DFT results

When a neutral silicon vacancy defect in tetragonal Ir2SrSi2 in I4/mmm (45-atom host supercell) is calculated with r²SCAN+SOC, the density of states N(E) averaged over approximately EF ± 0.4 eV is 0.316 states/eV per atom. When monoclinic Ga3Nb2Ti in P2/m is calculated with WC, the density of states N(E) averaged over approximately EF ± 0.4 eV is 0.499 states/eV per atom.